DFT results

cluster of 5 Cu atoms on a MoTe₂ monolayer, putative global minimum, unreacted with the surface by rev-vdW-DF2 (remark: the same calculation in r2SCAN+rVV10 missed its lab check) -> average adatom–adatom binding energy per atom of the cluster, isolated-adatom reference (positive = attractive) 0.82 eV, reaction energy for cluster(N) → cluster(N−1) + isolated adatom, all adsorbed 1.23 eV, ΔE per atom relative to bulk metal 1.43 eV, cluster binding energy per atom with respect to atoms in vacuum (> 0 if bound) 2.17 eV, fragmentation energy into adsorbed clusters of 3 and 2 atoms 1.53 eV
adsorbed Bi 6-mer on O-modified Ru(0001) (2×2 adlayer, θ = 1/4, hcp threefold sites), putative global minimum, unreacted with the surface by RPBE (remark: the same calculation in r2SCAN+rVV10 missed its lab check; a larger cell may hold a lower, longer shape) -> average adatom–adatom binding energy per atom of the cluster, isolated-adatom reference (positive = attractive) -0.49 eV, reaction energy for cluster(N) → cluster(N−1) + isolated adatom, all adsorbed -1.30 eV, cluster binding energy per atom with respect to atoms in vacuum (> 0 if bound) 2.52 eV, fragmentation energy into adsorbed clusters of 4 and 2 atoms -1.68 eV, fragmentation energy into adsorbed clusters of 3 and 3 atoms -2.31 eV
6-atom Sn nucleus on a W(110) substrate, putative global minimum, unreacted with the surface by DFT (PBEsol) (remark: the same calculation in r2SCAN+rVV10 missed its lab check; a larger cell may hold a lower, longer shape) -> average adatom–adatom binding energy per atom of the cluster, isolated-adatom reference (positive = attractive) 0.15 eV, reaction energy for cluster(N) → cluster(N−1) + isolated adatom, all adsorbed 0.09 eV, fragmentation energy into adsorbed clusters of 4 and 2 atoms -0.07 eV, fragmentation energy into adsorbed clusters of 3 and 3 atoms -0.05 eV
4-atom nickel cluster supported on hydroxylated α-Al₂O₃(0001) bearing 15.3 bridging OH per square nanometre, putative global minimum, unreacted with the surface by r2SCAN+rVV10 (remark: this method missed its lab check) -> average adatom–adatom binding energy per atom of the cluster, isolated-adatom reference (positive = attractive) 1.34 eV, reaction energy for cluster(N) → cluster(N−1) + isolated adatom, all adsorbed 2.36 eV, ΔE per atom relative to bulk metal 2.30 eV, cluster binding energy per atom with respect to atoms in vacuum (> 0 if bound) 2.55 eV, fragmentation energy into adsorbed clusters of 2 and 2 atoms 1.98 eV
a 5-atom Au cluster on Mo(110), lowest form found, unreacted with the surface by RPBE (remark: the same calculation in r2SCAN+rVV10 missed its lab check) -> average adatom–adatom binding energy per atom of the cluster, isolated-adatom reference (positive = attractive) -0.01 eV, ΔE per atom relative to bulk metal -0.68 eV, cluster binding energy per atom with respect to atoms in vacuum (> 0 if bound) 3.13 eV, fragmentation energy into adsorbed clusters of 3 and 2 atoms 0.07 eV
a 3-atom Rh cluster on a free monolayer of MoS2, with one top S in 16 missing, lowest form found, unreacted with the surface by rev-vdW-DF2 (remark: the same calculation in r2SCAN+rVV10 missed its lab check; each separated part has a vacancy of its own) -> average adatom–adatom binding energy per atom of the cluster, isolated-adatom reference (positive = attractive) -0.36 eV, reaction energy for cluster(N) → cluster(N−1) + isolated adatom, all adsorbed -0.09 eV
Mo_6 on fully CH₃-terminated Si(111) (one CH₃ on each top Si atom), putative global minimum, unreacted with the surface by r2SCAN+rVV10 (remark: this method missed its lab check; an atom lies within the surface; includes the cost of raising sunken adatoms to the surface; rests on an intact structure that is metastable against reacting with the surface) -> average adatom–adatom binding energy per atom of the cluster, isolated-adatom reference (positive = attractive) 0.93 eV, reaction energy for cluster(N) → cluster(N−1) + isolated adatom, all adsorbed 2.57 eV
a 4-atom Mo cluster on monolayer MoSe2, lowest form found, unreacted with the surface by rev-vdW-DF2 (remark: the same calculation in r2SCAN+rVV10 missed its lab check; rests on an intact structure that is metastable against reacting with the surface) -> average adatom–adatom binding energy per atom of the cluster, isolated-adatom reference (positive = attractive) 2.54 eV, reaction energy for cluster(N) → cluster(N−1) + isolated adatom, all adsorbed 3.83 eV, ΔE per atom relative to bulk metal 3.08 eV, cluster binding energy per atom with respect to atoms in vacuum (> 0 if bound) 3.68 eV, fragmentation energy into adsorbed clusters of 2 and 2 atoms 3.22 eV
graphene with an adsorbed Ag_2 cluster, putative global minimum, unreacted with the surface by rev-vdW-DF2 (remark: the same calculation in r2SCAN+rVV10 missed its lab check) -> average adatom–adatom binding energy per atom of the cluster, isolated-adatom reference (positive = attractive) 0.90 eV, reaction energy for cluster(N) → cluster(N−1) + isolated adatom, all adsorbed 1.80 eV, ΔE per atom relative to bulk metal 1.68 eV, cluster binding energy per atom with respect to atoms in vacuum (> 0 if bound) 1.08 eV
Ag_6/β-Si₃N₄(0001) (bare surface), putative global minimum, unreacted with the surface by r2SCAN+rVV10 (remark: this method missed its lab check; the surface is metastable, as it has a lower form; the flat form isn't level) -> average adatom–adatom binding energy per atom of the cluster, isolated-adatom reference (positive = attractive) 0.24 eV, reaction energy for cluster(N) → cluster(N−1) + isolated adatom, all adsorbed 0.37 eV, ΔE per atom relative to bulk metal 0.43 eV, cluster binding energy per atom with respect to atoms in vacuum (> 0 if bound) 2.74 eV, fragmentation energy into adsorbed clusters of 4 and 2 atoms 0.58 eV, fragmentation energy into adsorbed clusters of 3 and 3 atoms 0.59 eV
a 6-atom Ru cluster on bare α-MoO3(010), lowest form found, unreacted with the surface by DFT (PBEsol) (remark: the same calculation in r2SCAN+rVV10 missed its lab check) -> average adatom–adatom binding energy per atom of the cluster, isolated-adatom reference (positive = attractive) 0.89 eV, ΔE per atom relative to bulk metal 2.10 eV, cluster binding energy per atom with respect to atoms in vacuum (> 0 if bound) 5.66 eV, fragmentation energy into adsorbed clusters of 4 and 2 atoms 0.07 eV, fragmentation energy into adsorbed clusters of 3 and 3 atoms 0.49 eV
6-atom Al nucleus on a Ta(110) substrate, putative global minimum, unreacted with the surface by DFT (PBEsol) (remark: the same calculation in r2SCAN+rVV10 missed its lab check) -> average adatom–adatom binding energy per atom of the cluster, isolated-adatom reference (positive = attractive) 0.41 eV, reaction energy for cluster(N) → cluster(N−1) + isolated adatom, all adsorbed 0.54 eV, ΔE per atom relative to bulk metal -0.49 eV, cluster binding energy per atom with respect to atoms in vacuum (> 0 if bound) 4.30 eV, fragmentation energy into adsorbed clusters of 4 and 2 atoms 0.69 eV, fragmentation energy into adsorbed clusters of 3 and 3 atoms 0.80 eV
a 4-atom Co cluster on Ti(0001), lowest form found, unreacted with the surface by DFT (PBEsol) (remark: the same calculation in r2SCAN+rVV10 missed its lab check; includes a change of the slab's own moment; the program warned about an electronic state; the slab's magnetism may be an artefact; its magnetic state differs between methods) -> average adatom–adatom binding energy per atom of the cluster, isolated-adatom reference (positive = attractive) 0.05 eV, reaction energy for cluster(N) → cluster(N−1) + isolated adatom, all adsorbed 0.11 eV
a 2-atom W cluster on bare InP(110), lowest form found, including any reaction with the surface by rev-vdW-DF2 (remark: the same calculation in r2SCAN+rVV10 missed its lab check; an atom lies within the surface; it reacts with the surface, and a lower structure may well be missing) -> average adatom–adatom binding energy per atom of the cluster, isolated-adatom reference (positive = attractive) 0.32 eV, ΔE per atom relative to bulk metal 2.32 eV, cluster binding energy per atom with respect to atoms in vacuum (> 0 if bound) 6.42 eV
a 5-atom Ir cluster on α-cristobalite SiO2(101) with 4.9 Si-CH3 per nm², lowest form found, unreacted with the surface by r2SCAN+rVV10 (remark: this method missed its lab check; rests on an intact structure that is metastable against reacting with the surface) -> average adatom–adatom binding energy per atom of the cluster, isolated-adatom reference (positive = attractive) 3.27 eV, reaction energy for cluster(N) → cluster(N−1) + isolated adatom, all adsorbed 3.70 eV, ΔE per atom relative to bulk metal 3.67 eV, cluster binding energy per atom with respect to atoms in vacuum (> 0 if bound) 3.91 eV, fragmentation energy into adsorbed clusters of 3 and 2 atoms 4.21 eV
rhodium cluster (n = 4) on a bare WC(0001) substrate with an tungsten-terminated surface, putative global minimum, unreacted with the surface by r2SCAN+rVV10 (remark: this method missed its lab check; a larger cell may hold a lower, longer shape) -> average adatom–adatom binding energy per atom of the cluster, isolated-adatom reference (positive = attractive) 0.25 eV, reaction energy for cluster(N) → cluster(N−1) + isolated adatom, all adsorbed 0.37 eV, ΔE per atom relative to bulk metal -0.33 eV, cluster binding energy per atom with respect to atoms in vacuum (> 0 if bound) 6.12 eV, fragmentation energy into adsorbed clusters of 2 and 2 atoms 0.79 eV
aluminum cluster (n = 2) on a bare TiN(111) substrate with an titanium-terminated surface, putative global minimum, unreacted with the surface by r2SCAN+rVV10 (remark: this method missed its lab check; the slab's magnetism may be an artefact) -> average adatom–adatom binding energy per atom of the cluster, isolated-adatom reference (positive = attractive) 0.18 eV, reaction energy for cluster(N) → cluster(N−1) + isolated adatom, all adsorbed 0.35 eV, ΔE per atom relative to bulk metal -0.25 eV, cluster binding energy per atom with respect to atoms in vacuum (> 0 if bound) 3.99 eV
cluster of 5 Co atoms on the clean Ta termination of θ-TaN(0001), putative global minimum, unreacted with the surface by DFT (PBEsol) (remark: the same calculation in r2SCAN+rVV10 missed its lab check) -> average adatom–adatom binding energy per atom of the cluster, isolated-adatom reference (positive = attractive) 0.03 eV, reaction energy for cluster(N) → cluster(N−1) + isolated adatom, all adsorbed 0.14 eV, ΔE per atom relative to bulk metal 0.12 eV, cluster binding energy per atom with respect to atoms in vacuum (> 0 if bound) 5.70 eV, fragmentation energy into adsorbed clusters of 3 and 2 atoms 0.22 eV
Mo_5 on clean TaC(100), putative global minimum, unreacted with the surface by RPBE (remark: the same calculation in r2SCAN+rVV10 missed its lab check) -> average adatom–adatom binding energy per atom of the cluster, isolated-adatom reference (positive = attractive) 1.58 eV, reaction energy for cluster(N) → cluster(N−1) + isolated adatom, all adsorbed 1.44 eV, ΔE per atom relative to bulk metal 1.27 eV, cluster binding energy per atom with respect to atoms in vacuum (> 0 if bound) 4.38 eV, fragmentation energy into adsorbed clusters of 3 and 2 atoms 2.35 eV
Ni_2/β-Mo₂N(001) (bare surface), putative global minimum, unreacted with the surface by r2SCAN+rVV10 (remark: this method missed its lab check; the slab's magnetism may be an artefact) -> average adatom–adatom binding energy per atom of the cluster, isolated-adatom reference (positive = attractive) -0.08 eV, reaction energy for cluster(N) → cluster(N−1) + isolated adatom, all adsorbed -0.16 eV, ΔE per atom relative to bulk metal 0.87 eV, cluster binding energy per atom with respect to atoms in vacuum (> 0 if bound) 3.97 eV
a 6-atom Pd cluster on Cu(100), lowest form found, unreacted with the surface by r2SCAN+rVV10 (remark: this method missed its lab check; a larger cell may hold a lower, longer shape) -> average adatom–adatom binding energy per atom of the cluster, isolated-adatom reference (positive = attractive) 0.31 eV, cluster binding energy per atom with respect to atoms in vacuum (> 0 if bound) 4.29 eV, fragmentation energy into adsorbed clusters of 4 and 2 atoms 0.65 eV, fragmentation energy into adsorbed clusters of 3 and 3 atoms 0.70 eV
Ir_4 on clean AlN(101̄0), putative global minimum, unreacted with the surface by r2SCAN+rVV10 (remark: this method missed its lab check; a larger cell may hold a lower, longer shape; the flat form isn't level) -> average adatom–adatom binding energy per atom of the cluster, isolated-adatom reference (positive = attractive) 1.54 eV, reaction energy for cluster(N) → cluster(N−1) + isolated adatom, all adsorbed 1.88 eV, ΔE per atom relative to bulk metal 2.20 eV, cluster binding energy per atom with respect to atoms in vacuum (> 0 if bound) 5.38 eV, fragmentation energy into adsorbed clusters of 2 and 2 atoms 2.08 eV
a 6-atom Ni cluster on monolayer 1T-HfS2, lowest form found, unreacted with the surface by HSE06+D3(BJ)//r2SCAN+rVV10 (remark: the same calculation in r2SCAN+rVV10 missed its lab check; a larger cell may hold a lower, longer shape; rests on an intact structure that is metastable against reacting with the surface; the flat form isn't level) -> average adatom–adatom binding energy per atom of the cluster, isolated-adatom reference (positive = attractive) -0.44 eV, cluster binding energy per atom with respect to atoms in vacuum (> 0 if bound) 2.91 eV, fragmentation energy into adsorbed clusters of 4 and 2 atoms -0.29 eV
a 5-atom Au cluster on Rh(111), lowest form found, unreacted with the surface by DFT (PBEsol) (remark: the same calculation in r2SCAN+rVV10 missed its lab check; a larger cell may hold a lower, longer shape) -> average adatom–adatom binding energy per atom of the cluster, isolated-adatom reference (positive = attractive) 0.29 eV, reaction energy for cluster(N) → cluster(N−1) + isolated adatom, all adsorbed 0.50 eV, ΔE per atom relative to bulk metal 0.07 eV, cluster binding energy per atom with respect to atoms in vacuum (> 0 if bound) 3.66 eV, fragmentation energy into adsorbed clusters of 3 and 2 atoms 0.65 eV
Ag_5 on clean GaN(101̄0), putative global minimum, unreacted with the surface by DFT (PBEsol) (remark: the same calculation in r2SCAN+rVV10 missed its lab check) -> average adatom–adatom binding energy per atom of the cluster, isolated-adatom reference (positive = attractive) 0.79 eV, reaction energy for cluster(N) → cluster(N−1) + isolated adatom, all adsorbed 1.08 eV, ΔE per atom relative to bulk metal 0.75 eV, cluster binding energy per atom with respect to atoms in vacuum (> 0 if bound) 2.34 eV, fragmentation energy into adsorbed clusters of 3 and 2 atoms 0.86 eV
Al_4 on clean GaAs(110), putative global minimum, unreacted with the surface by r2SCAN+rVV10 (remark: this method missed its lab check; the flat form isn't level) -> average adatom–adatom binding energy per atom of the cluster, isolated-adatom reference (positive = attractive) 0.68 eV, ΔE per atom relative to bulk metal 0.76 eV, cluster binding energy per atom with respect to atoms in vacuum (> 0 if bound) 2.98 eV, fragmentation energy into adsorbed clusters of 2 and 2 atoms 1.57 eV
6-atom Cu cluster on bare Si0.5Ge0.5(100), with buckled dimers (p(2×2)), putative global minimum, unreacted with the surface by DFT (PBEsol) (remark: the same calculation in r2SCAN+rVV10 missed its lab check) -> average adatom–adatom binding energy per atom of the cluster, isolated-adatom reference (positive = attractive) 0.59 eV, ΔE per atom relative to bulk metal 0.56 eV, cluster binding energy per atom with respect to atoms in vacuum (> 0 if bound) 3.52 eV, fragmentation energy into adsorbed clusters of 4 and 2 atoms 0.71 eV, fragmentation energy into adsorbed clusters of 3 and 3 atoms 0.90 eV
3-atom Ag nucleus on an Ir(111) substrate, putative global minimum, unreacted with the surface by r2SCAN+rVV10 (remark: this method missed its lab check) -> average adatom–adatom binding energy per atom of the cluster, isolated-adatom reference (positive = attractive) 0.11 eV, reaction energy for cluster(N) → cluster(N−1) + isolated adatom, all adsorbed 0.25 eV, ΔE per atom relative to bulk metal 0.10 eV, cluster binding energy per atom with respect to atoms in vacuum (> 0 if bound) 3.07 eV
a 3-atom Mo cluster on bare RuAl(110), lowest form found, unreacted with the surface by r2SCAN+rVV10 (remark: this method missed its lab check; the program warned about an electronic state; the slab's magnetism may be an artefact) -> average adatom–adatom binding energy per atom of the cluster, isolated-adatom reference (positive = attractive) 0.22 eV, reaction energy for cluster(N) → cluster(N−1) + isolated adatom, all adsorbed 0.54 eV, ΔE per atom relative to bulk metal 1.24 eV, cluster binding energy per atom with respect to atoms in vacuum (> 0 if bound) 4.74 eV
Mo_2 on clean MgO(100), putative global minimum, unreacted with the surface by rev-vdW-DF2 (remark: the same calculation in r2SCAN+rVV10 missed its lab check) -> average adatom–adatom binding energy per atom of the cluster, isolated-adatom reference (positive = attractive) 2.27 eV, reaction energy for cluster(N) → cluster(N−1) + isolated adatom, all adsorbed 4.54 eV, ΔE per atom relative to bulk metal 3.89 eV, cluster binding energy per atom with respect to atoms in vacuum (> 0 if bound) 2.87 eV
Pt_2/4H-SiC(0001) with each topmost Si atom capped by one H, best structure found, including reacted configurations by r2SCAN+rVV10 (remark: this method missed its lab check; it reacts with the surface, and a lower structure may well be missing) -> average adatom–adatom binding energy per atom of the cluster, isolated-adatom reference (positive = attractive) 0.44 eV, ΔE per atom relative to bulk metal 1.40 eV, cluster binding energy per atom with respect to atoms in vacuum (> 0 if bound) 4.71 eV
cluster of 3 Ni atoms on a WSe₂ monolayer, putative global minimum, unreacted with the surface by r2SCAN+rVV10 (remark: this method missed its lab check; rests on an intact structure that is metastable against reacting with the surface; the flat form isn't level) -> average adatom–adatom binding energy per atom of the cluster, isolated-adatom reference (positive = attractive) 0.14 eV, ΔE per atom relative to bulk metal 2.11 eV, cluster binding energy per atom with respect to atoms in vacuum (> 0 if bound) 2.73 eV